HSE predicts that the (100) surface of Mg5In2Ga (space group I4/mmm) (8.9 Å film) (remark: doubtful: it includes the strain energy of another functional's geometry) has a surface energy γ of 0.6 J m-2.
r2SCAN+rVV10 predicts that Co$_\text{Pd}$ (6-fold site) in Ge$_3$Pd$_2$ (space group #62) (with 12.5% cobalt) has a DOS near E$_F$ (about ±0.4 eV) of 0.297 states/eV per atom.
HSE06+BSE gives the (010) AlBN$_2$ surface (space group #7) (5.6 Å thick film) a ground-state direct-exciton binding energy of 1.518 eV and a spectral position of the lowest-energy bright exciton of 2.622 eV.
optB88-vdW predicts that MoSn5 (space group I4/mcm) has a DOS near E$_F$ (about ±0.4 eV) of 0.299 states/eV per atom.
HISS gives Pt$_\text{Ga}$ in rock-salt GaTe (1 in every 27 substituted) (remark: doubtful) a DOS near E$_F$ (about ±0.4 eV) of 0.345 states/eV per atom.
mBEEF predicts that LaSi$_4$Y$_3$ (space group #8) has an enthalpy of formation of -0.8 eV atom⁻¹.
r²SCAN gives a vanadium-on-Zr substitution in a sheet of S$_2$Zr (with 25% vanadium) a net spin magnetization integrated over the cell of 1 Bohr magnetons and a largest on-site spin moment of 1.169 Bohr magnetons.
LDA predicts that V$_\text{Sn}^{0}$ (next to 3 Ge and 1 Sn) in GeSi$_8$Sn$_3$ (space group #156) (48-atom supercell) (remark: doubtful) has a net spin magnetization integrated over the cell of 0.224 Bohr magnetons and a largest on-site spin moment of 0.032 Bohr magnetons.
HSE gives the (100) Ga$_2$Ti$_5$Zn surface (space group #139) (9.9 Å thick film) (remark: doubtful: it includes the strain energy of another functional's geometry) a surface energy γ of 1.8 J m-2.
GGA-PBEsol predicts that B$_\text{P}^{0}$ in BBaIr$_2$P (space group #107) (25-atom supercell) has a DOS near E$_F$ (about ±0.4 eV) of 0.276 states/eV per atom.
optB88-vdW predicts that V$_\text{Ag}^{0}$ in AgLaMgSi$_2$ (space group #119) (25-atom supercell) has a DOS near E$_F$ (about ±0.4 eV) of 0.403 states/eV per atom.
AK13 predicts that Mn$_\text{Cu}$ in 2H-CuO$_2$Sc (1 in every 8 substituted) has a net spin magnetization integrated over the cell of 4 Bohr magnetons and a largest on-site spin moment of 3.987 Bohr magnetons.
r2SCAN+rVV10 gives the (001) oP10-B$_4$Cr surface (5.7 Å thick film) a calculated energy gap of 0.0 eV.
CHGNet 0.3.0 (machine-learned potential) gives the (11-20) surface of SrRhF6 (space group R-3m) (3.6 Å film) a surface energy γ of 0.1 J m-2.
mBEEF predicts that Rb2K2BeAs2 (space group R-3m) has an average electron effective mass of 0.31 mₑ.
r²SCAN gives Pb substituting for Cu in stannite Cu2HgSiTe4 (space group I-42m) (1 in 10) a ΔE$_{sub}$ of 1.2 eV.
rev-vdW-DF2 gives the (10$\bar{1}$1) Cu$_2$Ni$_2$Ru surface (space group #166) (8.8 Å thick film) a work function φ of 4.9 eV.
HSE06+D3(BJ) predicts that an atomically thin sheet of HfSSe (space group #12) (5L) has an ionisation energy of 6.4 eV.
HSE12s gives Zr6C5 (space group C2/m) a DOS near E$_F$ (about ±0.4 eV) of 0.216 states/eV per atom.
HSE predicts that the (11$\bar{2}$0) NiPdSn$_2$ surface (space group #164) (8.0 Å thick film) (remark: doubtful: it includes the strain energy of another functional's geometry) has a surface energy γ of 1.2 J m-2.
GGA-PBEsol predicts that As$_\text{Co}$ in AlCo$_2$Si$_2$ (space group #164) (1 in every 12 substituted) has a DOS near E$_F$ (about ±0.4 eV) of 0.295 states/eV per atom.
SevenNet-l3i5 (machine-learned potential) gives a neutral Al-on-La antisite in LaPtAlSi2 (space group I4mm) (45-atom cell, from the pure elements) a formation energy E$_f$ of 3.5 eV.
MACE-MPA-0 (machine-learned potential) predicts that Co$_4$Ni$_2$Pt (space group #160) has a G$_{VRH}$ of 100.9 GPa, a VRH-averaged elastic modulus E of 259.6 GPa, an elastic constant C$_{11}$ of 371.2 GPa, an elastic constant C$_{12}$ of 139.2 GPa, an elastic constant C$_{13}$ of 110.2 GPa and an elastic constant C$_{33}$ of 358.3 GPa.
HSEsol predicts that the (11$\bar{2}$0) I$_2$KTl surface (space group #166) (12.3 Å thick film) has an ionisation energy of 5.7 eV.
MACE-MPA-0 (machine-learned potential) predicts that the (001) Al$_8$Ir$_2$V surface (space group #71) (5.5 Å thick film) has a surface energy γ of 1.8 J m-2.
HSE predicts that V$_\text{Al}^{0}$ in AlC$_2$Hf$_3$ MAX phase (space group #194) (36-atom supercell) has a DOS near E$_F$ (about ±0.4 eV) of 0.249 states/eV per atom.
GGA-PBEsol predicts that AsRuSe (space group #4) has a polycrystalline shear wave velocity of 3.463 km s⁻¹ and a θ$_D$^el of 441.6 K.
HSE gives the (110) AgCu$_2$Zn$_3$ surface (space group #123) (8.0 Å thick film) a calculated energy gap of 0.0 eV.
SCAN predicts that Se$_\text{Cl}$ (site 2 of 3) in alpha-Cl$_3$Tc (1 in every 18 substituted) (remark: doubtful) has a calculated largest energy gap near the Fermi level of 0.257 eV.
HSE gives the (110) Cu$_2$MgY surface (space group #225) (11.6 Å thick film) (remark: doubtful: it includes the strain energy of another functional's geometry) a surface energy γ of 1.1 J m-2.
HSE gives the (100) AgPd$_2$Sc$_2$ surface (space group #127) (7.3 Å thick film) (remark: doubtful: it includes the strain energy of another functional's geometry) a surface energy γ of 1.5 J m-2.
r²SCAN predicts that Zr$_\text{Y}$ (site 2 of 2) in Cu$_5$LaY$_4$ (space group #123) (1 in every 16 substituted) has a ΔE$_{sub}$ of 0.3 eV.